Computed values

Calculations on Sn_i migration in cuprite Cu2O (net charge 0) with r²SCAN (remark: The lowest form's or the saddle's largest moves, in the smaller cell and then in HSE06, add up to over 0.8 Å, so HSE06's value is less sure) yield a migration energy (Em) for three-dimensional transport of 0.84 eV.

Calculations on a (101)-oriented orthorhombic SrSn2Se3 surface in #71 (terminated by a half layer of SrSe over SnSe, from the bulk band edges) with HSE06 yield an ionization potential (IP) of 3.76 eV.

Calculations on a (001)-oriented tetragonal CoPt4 surface in #139 (terminated by Pt over Pt and Co) with r²SCAN yield a work function φ of 5.80 eV.

Calculations on a substitutional silicon impurity at the carbon site in rhombohedral B4C (site 3a at 0 0 0, in the growth that favours it most) with r²SCAN with HSE06 band edges (remark: further charges may be stable) yield a ΔHf (EF = E_VBM + Eg/2) of 0.56 eV.

With r²SCAN, we obtain for the neutral nickel vacancy in tetragonal Pr2NiGa12 in #125 (Ni-rich) an unrelaxed defect formation energy of 1.85 eV and a change in total magnetization ΔM (4f moments not counted) of 0.0 μB.

With r²SCAN, we obtain for the neutral iridium vacancy in cubic Y4IrIn in #216 (Ir-rich) a ΔEf of 2.74 eV.

Calculations on the (100) surface of Ba2SnSbSe5 in Cmc21 (ending in half a plane of Ba2SnSbSe5 over Ba2SnSbSe5) with r²SCAN+rVV10 yield a direction-averaged surface stress (tensile positive) of -0.1 N/m.

With r²SCAN, we obtain for a (010)-oriented orthorhombic MnAsS surface in #31 (terminated by S over Mn) a direction-averaged surface stress (tensile positive) of 0.8 N/m.